Compound, Space group, Case, Functional, Remark, Result
isolated neutral P–Mo atom pair, -, "lowest electronic state found, interaction energy divided by the bare nuclear Coulomb repulsion", scalar-relativistic r2SCAN, not checked against measurements, V(r)/[Z₁Z₂e²/(4πε₀r)] at a separation of 0.2 Å 0.251; V(r)/[Z₁Z₂e²/(4πε₀r)] at a separation of 0.25 Å 0.192; V(r)/[Z₁Z₂e²/(4πε₀r)] at a separation of 0.3 Å 0.151; V(r)/[Z₁Z₂e²/(4πε₀r)] at a separation of 0.35 Å 0.122; V(r)/[Z₁Z₂e²/(4πε₀r)] at a separation of 0.4 Å 0.100; V(r)/[Z₁Z₂e²/(4πε₀r)] at a separation of 0.45 Å 0.0810
bare W(110) slab, -, "reaction Mo(NMe2)4 → Mo(NMe2)3* + NMe2* (Mo(NMe2)4 = tetrakis(dimethylamido)molybdenum) at a full inhibitor layer of acetylacetone (enol) (bound by Hacac → C5H7O2* + ½ H2; 2.7 per nm²), less one molecule per cell,, lateral cell area 1.48 nm², under 10 Pa of gas", transition-state theory on r2SCAN+rVV10, "not checked against measurements; from a constrained structure, not a true saddle; the top may be a constrained point on the way into the layer; with estimated vibrations", "log10 of the attempt frequency for reaction from the adsorbed state in s⁻¹ at 250 °C 9.0; log10 of the surface reaction rate constant relative to the adsorbed state, k in s⁻¹, T = 250 °C -1.6"
H/Si(100)-(2×1) at 1 ML coverage (one H on each dimerized Si), -, "band of the symmetric N-C stretch of CH3 bonded to N (mixed with the rock of CH3 bonded to N; 2 modes per cell) at the reacting site after the step Si-H* + HfCp(NMe2)3 → Si-Hf(C5H5)(NMe2)2* + HNMe2, computational cell 1.2 nm² in area", GGA-PBEsol, not checked against measurements; the product may have lower forms, "infrared intensity I⊥ (per cell, field perpendicular to the surface plane) 4.4 km/mol"
zinc-blende InP, F-43m, "B_In, electrically neutral, 1x10^20 defects/cc", r2SCAN + T-matrix and Boltzmann transport, this method missed its lab check, mean phonon-defect scattering rate τ⁻¹ at 0.5 THz from the mass perturbation VM alone 0.040 ns⁻¹; mean phonon-defect scattering rate τ⁻¹ at 1 THz from the mass perturbation VM alone 0.69 ns⁻¹; mean phonon-defect scattering rate τ⁻¹ at 1.5 THz from the mass perturbation VM alone 4.2 ns⁻¹; mean phonon-defect scattering rate τ⁻¹ at 2 THz from the mass perturbation VM alone 17 ns⁻¹; mean phonon-defect scattering rate τ⁻¹ at 3 THz from the mass perturbation VM alone 95 ns⁻¹